Computed values

At the r2SCAN level, BaCr2P2 (space group I4/mmm) (remark: metallic, and in good metals electrons carry most of the heat) shows a B/G of 1.62, a longitudinal wave velocity of 4.77 km s⁻¹, a speed of sound (transverse waves) of 2.78 km s⁻¹, an average sound speed v<sub>avg</sub> of 3.08 km s⁻¹, a Debye temperature of 335 K and a lower limit of lattice thermal conductivity of 0.77 W m⁻¹ K⁻¹. At the r2SCAN level, rhombohedral Sc<sub>6</sub>ReO<sub>12</sub> (space group R-3) shows a B/G of 2.49, a longitudinal wave velocity of 7.40 km s⁻¹, a speed of sound (transverse waves) of 3.79 km s⁻¹, an average sound speed v<sub>avg</sub> of 4.24 km s⁻¹, a Debye temperature of 563 K and a lower limit of lattice thermal conductivity of 1.7 W m⁻¹ K⁻¹. At the r2SCAN+rVV10 level, monoclinic gallaborane (GaH<sub>2</sub>(BH<sub>4</sub>)) (space group C2/c) shows a B/G of 1.65, a longitudinal wave velocity of 3.12 km s⁻¹, a speed of sound (transverse waves) of 1.80 km s⁻¹, an average sound speed v<sub>avg</sub> of 2.00 km s⁻¹, a Debye temperature of 279 K and a lower limit of lattice thermal conductivity of 0.82 W m⁻¹ K⁻¹. At the r2SCAN level, orthorhombic LaCu<sub>4</sub>Ge<sub>2</sub> (space group Cmmm) (remark: metallic, and in good metals electrons carry most of the heat) shows a B/G of 2.02, a longitudinal wave velocity of 4.77 km s⁻¹, a speed of sound (transverse waves) of 2.61 km s⁻¹, an average sound speed v<sub>avg</sub> of 2.91 km s⁻¹, a Debye temperature of 341 K and a lower limit of lattice thermal conductivity of 0.86 W m⁻¹ K⁻¹. According to r2SCAN, monoclinic K<sub>2</sub>Cu<sub>2</sub>ThS<sub>4</sub> (space group C2/m) has a B/G of 1.99, a longitudinal wave velocity of 3.92 km s⁻¹, a speed of sound (transverse waves) of 2.15 km s⁻¹, an average sound speed v<sub>avg</sub> of 2.40 km s⁻¹, a Debye temperature of 251 K and a lower limit of lattice thermal conductivity of 0.56 W m⁻¹ K⁻¹. According to r2SCAN, hexagonal Hf<sub>2</sub>NiAsP (space group P6<sub>3</sub>/mmc) (remark: metallic, and in good metals electrons carry most of the heat) has a B/G of 2.04, a longitudinal wave velocity of 5.07 km s⁻¹, a speed of sound (transverse waves) of 2.76 km s⁻¹, an average sound speed v<sub>avg</sub> of 3.08 km s⁻¹, a Debye temperature of 361 K and a lower limit of lattice thermal conductivity of 0.92 W m⁻¹ K⁻¹. At the r2SCAN level, tetragonal La<sub>2</sub>FeCuC (space group P4/mmm) (remark: metallic, and in good metals electrons carry most of the heat) shows a B/G of 2.06, a longitudinal wave velocity of 4.49 km s⁻¹, a speed of sound (transverse waves) of 2.43 km s⁻¹, an average sound speed v<sub>avg</sub> of 2.72 km s⁻¹, a Debye temperature of 293 K and a lower limit of lattice thermal conductivity of 0.68 W m⁻¹ K⁻¹. At the r2SCAN level, cubic BaSr<sub>3</sub>Cu (space group Pm-3m) (remark: metallic, and in good metals electrons carry most of the heat) shows a B/G of 1.67, a longitudinal wave velocity of 2.98 km s⁻¹, a speed of sound (transverse waves) of 1.72 km s⁻¹, an average sound speed v<sub>avg</sub> of 1.91 km s⁻¹, a Debye temperature of 156 K and a lower limit of lattice thermal conductivity of 0.27 W m⁻¹ K⁻¹. According to r2SCAN+U, orthorhombic Ca<sub>2</sub>AlCrO<sub>5</sub> (space group Ima2) has a B/G of 1.79, a longitudinal wave velocity of 8.32 km s⁻¹, a speed of sound (transverse waves) of 4.71 km s⁻¹, an average sound speed v<sub>avg</sub> of 5.24 km s⁻¹, a Debye temperature of 685 K and a lower limit of lattice thermal conductivity of 1.9 W m⁻¹ K⁻¹. According to r2SCAN, rhombohedral ScMgPd<sub>4</sub>Sn<sub>2</sub> (space group R-3m) (remark: metallic, and in good metals electrons carry most of the heat) has a B/G of 3.36, a longitudinal wave velocity of 4.52 km s⁻¹, a speed of sound (transverse waves) of 2.09 km s⁻¹, an average sound speed v<sub>avg</sub> of 2.35 km s⁻¹, a Debye temperature of 272 K and a lower limit of lattice thermal conductivity of 0.73 W m⁻¹ K⁻¹. At the r2SCAN level, orthorhombic UReC<sub>2</sub> (space group Pnma) (remark: metallic, and in good metals electrons carry most of the heat) shows a B/G of 1.92, a longitudinal wave velocity of 5.59 km s⁻¹, a speed of sound (transverse waves) of 3.10 km s⁻¹, an average sound speed v<sub>avg</sub> of 3.45 km s⁻¹, a Debye temperature of 445 K and a lower limit of lattice thermal conductivity of 1.2 W m⁻¹ K⁻¹. At the r2SCAN level, hexagonal Ba<sub>2</sub>Mg<sub>6</sub>Ge<sub>3</sub> (space group P-62m) (remark: metallic, and in good metals electrons carry most of the heat) shows a B/G of 1.33, a longitudinal wave velocity of 4.77 km s⁻¹, a speed of sound (transverse waves) of 2.92 km s⁻¹, an average sound speed v<sub>avg</sub> of 3.22 km s⁻¹, a Debye temperature of 322 K and a lower limit of lattice thermal conductivity of 0.67 W m⁻¹ K⁻¹. According to r2SCAN, cubic Ag<sub>2</sub>PdSn (space group F-43m) (remark: metallic, and in good metals electrons carry most of the heat) has a B/G of 6.25, a longitudinal wave velocity of 3.66 km s⁻¹, a speed of sound (transverse waves) of 1.33 km s⁻¹, an average sound speed v<sub>avg</sub> of 1.51 km s⁻¹, a Debye temperature of 172 K and a lower limit of lattice thermal conductivity of 0.52 W m⁻¹ K⁻¹. At the r2SCAN level, tetragonal CoPt<sub>12</sub>Sn<sub>3</sub> (space group P4/mmm) (remark: metallic, and in good metals electrons carry most of the heat) shows a B/G of 3.23, a longitudinal wave velocity of 4.21 km s⁻¹, a speed of sound (transverse waves) of 1.97 km s⁻¹, an average sound speed v<sub>avg</sub> of 2.22 km s⁻¹, a Debye temperature of 263 K and a lower limit of lattice thermal conductivity of 0.72 W m⁻¹ K⁻¹. At the r2SCAN+rVV10 level, rhombohedral Pd<sub>3</sub>Te<sub>8</sub> (space group R-3) (remark: metallic, and in good metals electrons carry most of the heat) shows a B/G of 2.26, a longitudinal wave velocity of 3.73 km s⁻¹, a speed of sound (transverse waves) of 1.97 km s⁻¹, an average sound speed v<sub>avg</sub> of 2.20 km s⁻¹, a Debye temperature of 224 K and a lower limit of lattice thermal conductivity of 0.50 W m⁻¹ K⁻¹. According to r2SCAN+rVV10, rhombohedral Bi<sub>3</sub>SbTe<sub>6</sub> (space group R-3m) has a B/G of 1.59, a longitudinal wave velocity of 2.74 km s⁻¹, a speed of sound (transverse waves) of 1.61 km s⁻¹, an average sound speed v<sub>avg</sub> of 1.78 km s⁻¹, a Debye temperature of 163 K and a lower limit of lattice thermal conductivity of 0.31 W m⁻¹ K⁻¹. According to r2SCAN, Ca3Pd4Sn2P2 (space group P-3m1) (remark: metallic, and in good metals electrons carry most of the heat) has a B/G of 2.35, a longitudinal wave velocity of 4.47 km s⁻¹, a speed of sound (transverse waves) of 2.33 km s⁻¹, an average sound speed v<sub>avg</sub> of 2.60 km s⁻¹, a Debye temperature of 284 K and a lower limit of lattice thermal conductivity of 0.68 W m⁻¹ K⁻¹. According to r2SCAN+rVV10, TlNdP2S7 (space group P21/c) has a B/G of 2.11, a longitudinal wave velocity of 3.50 km s⁻¹, a speed of sound (transverse waves) of 1.88 km s⁻¹, an average sound speed v<sub>avg</sub> of 2.10 km s⁻¹, a Debye temperature of 216 K and a lower limit of lattice thermal conductivity of 0.48 W m⁻¹ K⁻¹. According to r2SCAN+U, cubic Ba<sub>2</sub>MgFeO<sub>6</sub> (space group Fm-3m) (remark: metallic, and in good metals electrons carry most of the heat) has a B/G of 1.82, a longitudinal wave velocity of 6.08 km s⁻¹, a speed of sound (transverse waves) of 3.43 km s⁻¹, an average sound speed v<sub>avg</sub> of 3.81 km s⁻¹, a Debye temperature of 487 K and a lower limit of lattice thermal conductivity of 1.3 W m⁻¹ K⁻¹. At the r2SCAN level, orthorhombic Zr<sub>3</sub>NiPt<sub>2</sub>ZnIn<sub>2</sub> (space group Amm2) (remark: metallic, and in good metals electrons carry most of the heat) shows a B/G of 2.12, a longitudinal wave velocity of 4.82 km s⁻¹, a speed of sound (transverse waves) of 2.59 km s⁻¹, an average sound speed v<sub>avg</sub> of 2.90 km s⁻¹, a Debye temperature of 328 K and a lower limit of lattice thermal conductivity of 0.81 W m⁻¹ K⁻¹. According to r2SCAN+rVV10, C5H8S2 (space group P21/c) has a B/G of 1.67, a longitudinal wave velocity of 3.91 km s⁻¹, a speed of sound (transverse waves) of 2.26 km s⁻¹, an average sound speed v<sub>avg</sub> of 2.51 km s⁻¹, a Debye temperature of 350 K and a lower limit of lattice thermal conductivity of 1.0 W m⁻¹ K⁻¹. According to r2SCAN, orthorhombic MoRuB (space group Pnma) (remark: metallic, and in good metals electrons carry most of the heat) has a B/G of 2.03, a longitudinal wave velocity of 7.15 km s⁻¹, a speed of sound (transverse waves) of 3.90 km s⁻¹, an average sound speed v<sub>avg</sub> of 4.35 km s⁻¹, a Debye temperature of 571 K and a lower limit of lattice thermal conductivity of 1.6 W m⁻¹ K⁻¹. According to r2SCAN+rVV10, orthorhombic Ba<sub>2</sub>LaSnSe<sub>5</sub> (space group Cmc2<sub>1</sub>) (remark: metallic, and in good metals electrons carry most of the heat) has a B/G of 1.89, a longitudinal wave velocity of 3.34 km s⁻¹, a speed of sound (transverse waves) of 1.86 km s⁻¹, an average sound speed v<sub>avg</sub> of 2.07 km s⁻¹, a Debye temperature of 196 K and a lower limit of lattice thermal conductivity of 0.40 W m⁻¹ K⁻¹. According to r2SCAN, monoclinic CaHf<sub>2</sub>Zr<sub>3</sub>N<sub>6</sub> (space group C2/m) (remark: metallic, and in good metals electrons carry most of the heat) has a B/G of 1.41, a longitudinal wave velocity of 7.37 km s⁻¹, a speed of sound (transverse waves) of 4.45 km s⁻¹, an average sound speed v<sub>avg</sub> of 4.92 km s⁻¹, a Debye temperature of 637 K and a lower limit of lattice thermal conductivity of 1.7 W m⁻¹ K⁻¹.